According to PET-OMat-S (machine-learned potential), a neutral vacant Fe site (Va_{Fe}) (site 2 of 2) in Fe2CoPt (#119) (pure-element reservoirs, 36-atom supercell) has a formation energy of 1.5 eV.